DFT results

| crystal | case | functional | remark | result |
|---|---|---|---|---|
| amorphous form of In2O3 | In atom (bonded to 5 O at 2.02 to 2.49 Å), quenched sample no. 2, free of defects | DFT-r2SCAN | such values missed their lab check, which had only other elements; a learned potential made the glass | nuclear quadrupole interaction constant C_Q(¹¹⁵In) -263 MHz; quadrupolar asymmetry parameter ηQ 0.47 |
| low quartz (silica) | P-on-Si substitution adjacent to a N-on-O substitution, charge +1, spin 1/2, about C1 symmetry, nucleus: Si with 3 O at 1.60 Å and 1 N at 1.75 Å, 1.75 Å from the atom with the most spin | DFT-HSE06 | the isotropic part lacks core polarization | ²⁹Si HFC Axx (principal value of smallest magnitude) 32.5 MHz; ²⁹Si principal hyperfine coupling constant (intermediate in magnitude) 32.8 MHz; largest-magnitude principal component of A(²⁹Si) 33.1 MHz |
| bimolecular surface reaction of N(CH3)2 and N2H4 adsorbates to HN(CH3)2 and NH2NH adsorbates on the (111) face of molybdenum | - | harmonic transition-state theory on r²SCAN+rVV10//rev-vdW-DF2 | the same calculation in rev-vdW-DF2 missed its lab check on barriers | log10 k_fwd (s⁻¹ per site, unit coverages) at 200 °C 9.4; log10 k_fwd (s⁻¹ per site, unit coverages) at 300 °C 10.0; log10 k_fwd (s⁻¹ per site, unit coverages) at 400 °C 10.5; log10 of the reverse reaction rate per site in s⁻¹ at unit coverages and 300 °C 5.5 |
| HfO2:Zr in the polar orthorhombic phase at 75% cation substitution, the dopants filling adjacent (100) cation planes in turn | Zr24Hf8O64 supercell, zero stress | DFT (LDA) | - | cell length a 5.206 Å; unit-cell edge b 5.006 Å; lattice parameter c 5.022 Å |
| perovskite SrTiO3 with 1 Ga for Ti and 1 F for O in 4 formula units | lowest arrangement found, stress-free, space group Pm, pseudocubic axes a ≤ b ≤ c | DFT-PBEsol | not checked against measurements; the cell is polar, so this may be a frozen ferroelectric's response; omits the quantum motion that keeps real SrTiO3 non-polar; includes local shifts around the defects | ionic polarization calculated from formal charges 10.7 μC cm⁻² |
| antiparallel bilayer PtS2 sliding from AbC AcB to AbC BaC stacking | in-plane lattice strained +4% along both axes, site letters run upward, cations lowercase and anions uppercase | optB86b-vdW | not checked against measurements; sensitive to the choice of valence shells | interlayer E_bind 24.40 meV/Å²; energy barrier to lateral sliding of the layers 28.76 meV per unit cell; interlayer slip barrier per unit interface area 2.445 meV/Å²; critical shear stress for interlayer sliding 580 MPa |
| In-Ga-Zn oxide (amorphous, 4:2:3 metal atomic ratio) | In atom (bonded to 6 O; 3.51 Å from the defect) at interstitial H (charge +1; as a hydroxyl; nearest metals Zn at 2.3 Å, Zn at 2.4 Å, Zn at 2.4 Å, In at 2.5 Å and Ga at 3.0 Å) | DFT-r2SCAN | not checked against measurements; a learned potential made the glass; without the cell's charged background, about 0.2 eV higher per unit of positive charge; with the core hole its sign may differ | In 1s BE shift (initial state only) vs. mean In BE of the defect-free film -0.31 eV; ΔEB(In 1s, initial state) with respect to the same site in the defect-free cell 0.00 eV |
| clean GaAs(001)-β2(2×4) | reaction SiH4(g) → SiH3* + H* (dissociative adsorption; SiH3 goes to the As atom and H to the Ga atom) at a threefold atom at the trench's edge and the dimer atom that it bears (bare Ga and bare As), 2.55 nm² cell | r²SCAN+rVV10 | this method missed its lab check on barriers | Ea from the adsorbed state 1.04 eV; relative energy of the transition state (zero = separated reactants) 0.69 eV; reverse reaction barrier 1.40 eV; energetic span of the reaction path (largest rise from any state to a later one) 1.04 eV |